Simulation summary

GGA-PBE predicts that Ba3SrF4I4 (I4mm) (remark: doubtful) has a hole mass (harmonic mean over directions) of 1.073 m_e. PET-OMat-S (machine-learned potential) gives the (100) surface of PtNi3 (C2/m) (4.2 Å film) a surface energy of 1.8 J/m2. GGA-PBE predicts that a neutral V_Ge center in stannite Cu2CdGeSe4 (pure-element reservoirs, 32-atom supercell) has a defect formation energy of 2.5 eV. HSE06@PBE predicts that the t-HfO2(100) surface (film 3.6 angstroms in thickness) has a computed band gap of 5.7 eV. Experiment gives bulk HfO2 (phase not stated) a band gap of 5.68 eV (approximate value). GGA-PBEsol predicts that W3MoSe4Te2S2 (Pm) has a hole mass (harmonic mean over directions) of 0.855 m_e. r2SCAN meta-GGA gives YCu (Pm-3m) a density of states within about 0.4 eV of the Fermi level of 0.616 states/eV per atom. r2SCAN meta-GGA predicts that MgBi2O6 (Pmn21) has a volume of 13 Å³/atom. DFT-LDA gives PtCu (R-3m) a volume of 13 Å³/atom. GGA-PBE predicts that Al5GaP6 (P31m) has a computed band gap of 1.7 eV. PW91 predicts that FeCo3PdNi3 (P-4m2) has a net moment of 1.2 μB/atom. MACE-MPA-0 (machine-learned potential) gives TaSiC2 (R3m) a lowest optical phonon at the zone centre (negative if imaginary) of 131.9 cm⁻¹. GGA-PBE predicts that AlIn5WO12 (P1) has a volume of 12 Å³/atom. HSE06@PBE gives the MgCdTe2(11-20) surface (P3m1) (film 7.0 angstroms in thickness) an electron affinity of 3.3 eV. DFT-LDA gives PtNi6 (C2/m) a net moment of 0.6 μB/atom. GGA-PBE predicts that the BaPSe3(010) surface (P21/c) (film 4.1 angstroms in thickness) has a surface energy of 0.4 J/m2. GGA-PBE gives CsRbNi2Cl6 (P-6m2) a computed widest gap near the Fermi level of 1.232 eV and a computed gap between filled and empty levels of 1.232 eV. GGA-PBEsol predicts that BaThTe4 (C2/m) (remark: without LO-TO splitting) has a top optical phonon of 171 cm-1. GGA-PBE gives the ScZnInO4(11-20) surface (R3m) (film 8.6 angstroms in thickness) an electron affinity of 3.6 eV. GGA-PBEsol predicts that a Bi_Sn center in Ba2TiSnO6 (P4mm) (substitution level 1/4) has a substitution energy of 2.8 eV. PET-OMAD-S+D3(BJ) (machine-learned potential) gives Na4InVO6 (Cm) an elastic Debye temperature of 340.4 K. r2SCAN meta-GGA predicts that a neutral V_N center (site 3 of 5) in YSc3AlN5 (R3m) (30-atom supercell) has a mean outward shift of the defect site's first shell of neighbours of 0.116 Å and a largest shift of a host atom of 0.146 Å. DFT-LDA gives a neutral Mg_Si center in Mg4SiGe (P4/mmm) (pure-element reservoirs, 24-atom supercell) (remark: doubtful) a defect formation energy of 2.0 eV. WC predicts that the (10-10) surface of hcp Cd (P63/mmc) (7.6 Å film) (remark: doubtful) has a density of states within about 0.2 eV of the Fermi level of 0.411 states/eV per atom. GLLB-SC gives a 2D sheet of WMoS2Se2 (Pm) (1 monolayer) a hole mass (harmonic mean over directions) of 0.494 m_e.